{"formula": "V2MnCo3Ga2 intermetallic", "sg": "Pn-3m", "xc": "r2SCAN meta-GGA", "interband contribution to ε2 at 0.5 eV": 38, "interband contribution to ε2 at 0.75 eV": 35, "interband contribution to ε2 at 1 eV": 27, "interband contribution to ε2 at 1.25 eV": 24, "interband contribution to ε2 at 1.5 eV": 20, "interband contribution to ε2 at 2 eV": 26}
{"formula": "Sc3Cr2Mn7 intermetallic", "sg": "C2", "xc": "r2SCAN meta-GGA", "principal EFG component Vzz at the Cr site [×10²¹ V/m²]": -2.42, "chromium electric field gradient (EFG) asymmetry parameter": 0.95, "modulus of the chromium nuclear quadrupole coupling e²Qq/h [MHz]": 8.79, "highest pure quadrupole resonance frequency of chromium [MHz]": 5.02}
{"formula": "Eu3Os2O10 (europium osmium oxide)", "sg": "C2/m", "xc": "HSE06 hybrid DFT", "calculated energy band gap [eV]": 0.48}
{"formula": "bismuth ferrite", "sg": "C2/c", "xc": "r2SCAN+U", "effective density of states in the valence band at room temperature [cm⁻³]": 2.9e+20, "energy offset ΔE to the next same-spin valence band [eV]": 0.00, "energy separation between the spin-up and spin-down valence-band maxima [eV]": 0.03}
{"formula": "La6Zn5Sn intermetallic", "sg": "Cmmm", "xc": "r2SCAN meta-GGA", "second-order elastic constant C11 [GPa]": 86.4, "second-order elastic constant C12 [GPa]": 26.1, "second-order elastic constant C13 [GPa]": 38.9, "second-order elastic constant C22 [GPa]": 75.5, "second-order elastic constant C23 [GPa]": 40.6, "second-order elastic constant C33 [GPa]": 64.6}
{"formula": "YbNiSi2", "sg": "Cmcm", "xc": "r2SCAN meta-GGA", "intensity reflection coefficient at 450 nm [%]": 41, "intensity reflection coefficient at 550 nm [%]": 43, "intensity reflection coefficient at 633 nm [%]": 41, "intensity reflection coefficient at 650 nm [%]": 43}
{"formula": "InGa12Al6", "sg": "R-3m", "xc": "r2SCAN meta-GGA", "mean In Bader volume [Å³]": 25.2, "mean Ga Bader volume [Å³]": 20.8, "mean Al Bader volume [Å³]": 12.9}
{"formula": "FeAt3O9", "sg": "P63", "xc": "r2SCAN meta-GGA", "nearest-neighbour At–O distance [Å]": 1.95, "nearest-neighbour Fe–O distance [Å]": 2.00}
{"formula": "La2RhPd intermetallic", "sg": "P21/m", "xc": "r2SCAN meta-GGA", "nearest-neighbour La–Rh distance [Å]": 2.91, "nearest-neighbour Rh–Pd distance [Å]": 2.98}
{"formula": "Sb6O13", "sg": "P21/m", "xc": "r2SCAN meta-GGA", "me* (12° from [101]) [m₀]": 0.52, "electron m* (∥ b) [m₀]": 0.57, "me* (7° from [10−1]) [m₀]": 0.68}
{"formula": "Y6Pt2AsSe3", "sg": "C2/m", "xc": "r2SCAN meta-GGA", "per-atom electron population of the occupied As(4p) states": 4.0, "occupied As 4p band centre relative to EF [eV]": -2.91, "per-atom electron population of the occupied Se(4p) states": 4.7, "occupied Se 4p band centre relative to EF [eV]": -4.27}
{"formula": "Mg2NiCu3 intermetallic", "sg": "R-3m", "xc": "r2SCAN meta-GGA", "remark": "metallic, and in good metals electrons carry most of the heat", "electronic thermal conductivity from the Wiedemann–Franz law at room temperature [W/m·K]": 110, "B/G": 2.15, "longitudinal speed of sound [km/s]": 5.50, "shear wave velocity [km/s]": 2.95, "vm [km/s]": 3.29, "Debye characteristic temperature [K]": 409, "κL,min [W/m·K]": 1.1}
{"formula": "CdCON2H4Cl2", "sg": "P-1", "xc": "r2SCAN+rVV10", "conduction-band effective mass [m₀]": 0.60}
{"formula": "AgAu3Zn8 intermetallic", "sg": "Fmmm", "xc": "r2SCAN meta-GGA", "N(EF) [per eV per atom]": 0.31}
{"formula": "Ag3TeSe2", "sg": "P21/m", "xc": "r2SCAN+rVV10", "G [GPa]": 10.6, "elastic modulus [GPa]": 29.4, "Poisson's ratio σ": 0.38, "volumetric mass density [g cm⁻³]": 6.94, "bulk modulus of elasticity [GPa]": 40.2, "elastic anisotropy (universal index)": 1.6}
{"formula": "Ca3NiAl3Si2 (calcium nickel aluminum silicide)", "sg": "P-62m", "xc": "r2SCAN meta-GGA", "bulk elastic modulus [GPa]": 73}
{"formula": "KIrIO6", "sg": "P312", "xc": "r2SCAN shifted to the HSE06 gap", "index of refraction at 589 nm for light polarized perpendicular to the c-axis": 2.11, "c-axis refractive index at 589 nm": 1.88}
{"formula": "Na3Ni(CO3)(PO4)", "sg": "P21/m", "xc": "r2SCAN+U", "principal EFG component Vzz at the P site [×10²¹ V/m²]": -0.21, "phosphorus electric field gradient (EFG) asymmetry parameter": 0.93}
{"formula": "BaAgScTe3 (barium silver scandium telluride)", "sg": "Cmcm", "xc": "r2SCAN+rVV10", "electron DOS effective mass [m₀]": 0.86, "effective DOS Nc (T = 300 K) [cm⁻³]": 2e+19, "CB1–CB2 separation [eV]": 0.08, "hole mass [m₀]": 0.39, "mdh* [m₀]": 0.44, "effective density of states in the valence band at room temperature [cm⁻³]": 7.3e+18}
{"formula": "CoTaTe4 (cobalt tantalum telluride)", "sg": "Pmn21", "xc": "r2SCAN+rVV10", "per-atom electron population of the occupied Co(3d) states": 8.0, "occupied Co 3d band centre relative to EF [eV]": -2.14, "per-atom electron population of the occupied Ta(5d) states": 4.1, "occupied Ta 5d band centre relative to EF [eV]": -2.98, "per-atom electron population of the occupied Te(5s) states": 1.8, "occupied Te 5s band centre relative to EF [eV]": -11.73}
{"formula": "Cs6Fe3Br14 (cesium iron bromide)", "sg": "P1", "xc": "HSE06 hybrid DFT", "maximum absolute local magnetic moment on Fe (atomic-sphere integration) [μ_B]": 4.10, "maximum absolute local magnetic moment on Br (atomic-sphere integration) [μ_B]": 0.14}
{"formula": "CrNi15Sb4 (chromium nickel antimonide)", "sg": "P4/mmm", "xc": "r2SCAN meta-GGA", "mean Cr Bader volume [Å³]": 10.0, "mean Ni Bader volume [Å³]": 11.4, "mean Sb Bader volume [Å³]": 16.1}
{"formula": "M'-gadolinium tantalate", "xc": "r2SCAN meta-GGA", "electron m* at 35° relative to the c axis [m₀]": 1.4, "electron m* (∥ b) [m₀]": 3.2, "electron effective mass at 35° from the normal to the bc plane [m₀]": 4.9}
{"formula": "Y3Pd2Al7", "sg": "R-3m", "xc": "r2SCAN meta-GGA", "average imaginary part of the interband relative permittivity (800–2500 nm)": 28}
{"formula": "La2Pt6SnB (lanthanum platinum tin boride)", "sg": "R-3m", "xc": "r2SCAN meta-GGA", "real relative permittivity (n² − k²) at 633 nm": -1.1, "ε2 at 633 nm": 26}
{"formula": "Rh4AsP", "sg": "P4/mmm", "xc": "r2SCAN meta-GGA", "intensity reflection coefficient at 450 nm [%]": 50, "intensity reflection coefficient at 550 nm [%]": 49, "intensity reflection coefficient at 633 nm [%]": 49, "intensity reflection coefficient at 650 nm [%]": 49}
{"formula": "CaYbBr4", "sg": "C2/m", "xc": "r2SCAN+rVV10", "effective density of states in the valence band at room temperature [cm⁻³]": 6.1e+21, "energy offset between the first and second valence bands [eV]": 0.00}
{"formula": "RbIn2TiI6 (rubidium indium titanium iodide)", "sg": "P1", "xc": "r2SCAN+U+rVV10", "m*h (17° off [01−1]) [m₀]": 0.68, "hole mass 15° off the a-axis [m₀]": 1.6, "m*h (17° off [111]) [m₀]": 4.6}
{"formula": "Rb3Al2(PO4)3", "sg": "Cmc21", "xc": "r2SCAN + spin-orbit coupling", "spin-splitting energy ΔE (VB) [meV]": 2, "spin splitting of the conduction band [meV]": 0.00}
{"formula": "C10H8Cl2HgN2S2", "sg": "C2/c", "xc": "r2SCAN+rVV10", "hydrostatic pressure coefficient of the energy gap [meV/GPa]": -230, "calculated bandgap volume deformation potential αV [eV]": 2.56, "calculated dE_g^dir/d ln V [eV]": 1.89, "bulk modulus of elasticity [GPa]": 11.1}
{"formula": "Rb3Cu3As2 (rubidium copper arsenide)", "sg": "R-3m", "xc": "r2SCAN+rVV10", "electron DOS effective mass [m₀]": 1.0, "effective DOS Nc (T = 300 K) [cm⁻³]": 2.6e+19, "CB1–CB2 separation [eV]": 0.33, "hole mass [m₀]": 1.3, "mdh* [m₀]": 4.2, "effective density of states in the valence band at room temperature [cm⁻³]": 2.1e+20}
{"formula": "La2AlSn intermetallic", "sg": "P21/m", "xc": "r2SCAN meta-GGA", "remark": "metallic, and in good metals electrons carry most of the heat", "B/G": 1.62, "longitudinal speed of sound [km/s]": 4.23, "shear wave velocity [km/s]": 2.46, "vm [km/s]": 2.73, "Debye characteristic temperature [K]": 258, "κL,min [W/m·K]": 0.51}